DFT results

According to PBEsol, the GaRuSr(101) surface (space group P4/nmm) (slab thickness = 15.1 Å) has a γ_surf of 1.10 J/m^2.

At the r2SCAN level, the CuAg2Co2(001) surface (space group C2/m) (slab thickness = 16.6 Å) shows an electron work function of 4.18 eV.

According to HISS, the (10-10) surface of Y2Ir3Ga (space group P63/mmc) (9.5 Å film) has a density of states N(E) averaged over approximately EF ± 0.2 eV of 0.444 states/eV per atom.

According to SCAN+rVV10, manganese substituting for silicon in Ge2Si (space group P31m) (1/12 substitution) (remark: doubtful: the moment doesn't fit the electron count, so bands are partly filled on this k-mesh) has a M_tot per cell of 3.5 Bohr magnetons and a largest on-site spin moment of 3.740 Bohr magnetons.

At the HSE06+D3(BJ) level, bromine substituting for tellurium (site 1 of 3) in ordered In2S0.5SeTe1.5 (space group Cm) (1/9 substitution) shows a density of states N(E) averaged over approximately EF ± 0.4 eV of 0.082 states/eV per atom.

At the r2SCAN+D3(BJ)-ATM level, neutral interstitial lithium in ordered In0.4Al0.6As0.8Sb0.2 (space group I-4m2) (30-atom cell, chemical potentials of the pure elements) (remark: doubtful: it includes the strain energy of another functional's geometry) shows an energy of formation of 0.38 eV.

According to r2SCAN, a neutral magnesium-on-iridium antisite (site 2 of 2) in ordered Mg1.5Zn0.5IrSi (space group P3m1) (32-atom cell, chemical potentials of the pure elements) has an energy of formation of 3.84 eV.

According to r2SCAN, Fe substituting for Co in ZrCoNiSn (space group F-43m) (1 in 8) (remark: doubtful: the cells may be in different spin or electronic states, so their differences needn't come from the stated change) has a density of states N(E) averaged over approximately EF ± 0.4 eV of 0.547 states/eV per atom.

At the r2SCAN level, FeCo4PtNi6 (space group Immm) shows a cell volume per atom of 11.2 Å3/atom.

According to r2SCAN, the TaTi(001) surface (space group P4/nmm) (slab thickness = 6.4 Å) has a density of states N(E) averaged over approximately EF ± 0.2 eV of 1.066 states/eV per atom.

At the r2SCAN level, a neutral tellurium monovacancy (site 4 of 4) in ordered Sn0.5Ge0.5Te (space group Pm) (simulation box of 32 atoms) shows a theoretical HOMO-LUMO energy gap ΔEHL of 0.000 eV.

According to r2SCAN, CaSc2O4 (calcium scandate) (space group I4_1/amd) has an a-axis length of 6.434 Å and a c lattice constant of 9.096 Å.

At the r2SCAN level, boron substituting for carbon (next to 1 C) in YC2 (yttrium dicarbide) (space group C2/m) (1/16 substitution) shows an a-axis length of 5.185 Å, a length of lattice vector b of 5.114 Å, a c lattice constant of 6.170 Å, an average distance from the dopant atom to the nearest neighboring atom of 1.444 Å and an atomic volume change ΔΩ/Ω0 of 1.637 %.

At the PBEsol level, Mo6W3Nb2 (space group C2/m) shows a theoretical band gap of 0.00 eV.

According to HSE06, the GaRh6Sc5(001) surface (space group Immm) (slab thickness = 20.0 Å) has an electron work function of 3.92 eV.

According to SevenNet-l3i5 (machine-learned potential), silver substituting for zinc in ordered Zn0.5Cd0.5Te (space group R3m) (1/7 substitution) has a substitution energy of 0.72 eV.